Calculated properties

Formula & Space group & Case & Method & Remark & Result \\
\hline
ZrTiTe3 & P21/m & (010) surface, 9.5 Å film & PBEsol & - & work function 4.52 eV \\
V$_{2}$Ga$_{2}$O$_{7}$ & C2/m & (110)-oriented surface, 14.6 Å thick & PBEsol & - & largest spin moment on one atom 1.101 μB \\
NiTiSc & Pnma & Zr dopant on a Sc site, 1 in every 8 substituted & r2SCAN & - & density of states within about 0.4 eV of the Fermi level 0.729 states/eV per atom \\
GaZn$_{2}$Sc$_{3}$ & P-3m1 & (11-20)-oriented surface, 9.3 Å thick & HSE06 & - & density of states within about 0.2 eV of the Fermi level 0.725 states/eV per atom \\
ZnPdYb & Pnma & (001)-oriented surface, 11.7 Å thick & N12 & doubtful: it includes the strain energy of another functional's geometry & surface energy 1.15 J/m2 \\
Ba2SrCa & F-43m & (110) surface, 13.3 Å film & HSE06 & doubtful: it includes the strain energy of another functional's geometry & surface energy 0.35 J/m2 \\
GaY$_{2}$Si$_{2}$ & - & (100)-oriented film, thickness ≈ 8 Å, indices referred to the ordered cell & HSE06 & - & density of states within about 0.2 eV of the Fermi level 0.381 states/eV per atom \\
BaH4O2Br2 & C2/c & (001) surface, 11.4 Å film & HSE12s & - & electron affinity 1.66 eV \\